GGA-PBE run on cubic SnCa6GeO2 in Fm-3m (remark: doubtful) finished: polycrystalline shear modulus in the Voigt-Reuss-Hill approximation = 46.69 GPa, Young's modulus (Voigt–Reuss–Hill average) = 109.3 GPa, Poisson's ratio from the Hill-averaged bulk and shear moduli = 0.170, longitudinal wave velocity of the polycrystalline aggregate = 5.828 km s⁻¹, transverse acoustic velocity v_T in polycrystalline form = 3.674 km s⁻¹, Θ_D (elastic) = 427.9 K
PBE+D3(BJ) run on GaAs (gallium(III) arsenide) finished: polycrystalline shear modulus in the Voigt-Reuss-Hill approximation = 41.39 GPa, Young's modulus (Voigt–Reuss–Hill average) = 103.6 GPa, elastic stiffness constant C11 = 107.6 GPa, elastic stiffness constant C12 = 50.54 GPa, elastic stiffness constant C44 = 53.14 GPa, Poisson's ratio from the Hill-averaged bulk and shear moduli = 0.252; vs expt.: shear modulus = 46.6 GPa, Young's modulus = 124 GPa, C11 = 118.1 GPa, C12 = 56.6 GPa (298 K), C44 = 59.4 GPa (zinc blende), Poisson's ratio = 0.24
SevenNet-l3i5+D3(BJ) (machine-learned potential) run on monoclinic PtSnS2Se2 in Pm finished: polycrystalline shear modulus in the Voigt-Reuss-Hill approximation = 21.76 GPa, Young's modulus (Voigt–Reuss–Hill average) = 56.10 GPa, Poisson's ratio from the Hill-averaged bulk and shear moduli = 0.289
MACE-MPA-0 (machine-learned potential) run on Li2TaSbO6 in R-3 finished: polycrystalline shear modulus in the Voigt-Reuss-Hill approximation = 95.68 GPa, Young's modulus (Voigt–Reuss–Hill average) = 232.6 GPa, elastic stiffness constant C11 = 255.3 GPa, elastic stiffness constant C12 = 56.55 GPa, elastic stiffness constant C13 = 89.39 GPa, elastic stiffness constant C33 = 247.3 GPa